DFT results

Task: estimate the DFT (PBEsol) result for monoclinic scandium copper indium oxide ScCu₂InO₄ [C2/m, monoclinic] (-4.5% biaxial (010) strain at constant perpendicular cell length) (remark: doubtful).
Answer: hole mass (harmonic mean over directions) 2.017 m_e